First-principles data

PBEsol predicts that trigonal SrNa2Se2 (P-3m1) has a conduction-band effective mass of 0.21 m_0.

PBEsol+DMFT gives tetragonal GaAlFe4Ti2 (P4/mmm) (1 + 1 superlattice) a computed bandgap energy of 0.00 eV.

PBEsol predicts that orthorhombic Cu3Zn3Au2 (Pmmm) (1 + 1 superlattice) has a volume of 13.6 Å3/atom.

r2SCAN predicts that orthorhombic Ru3Co3Mo4Nb2 (Pmm2) (2 + 2 superlattice) (remark: doubtful: it includes the strain energy of another functional's geometry) has a formation enthalpy of 0.21 eV per atom.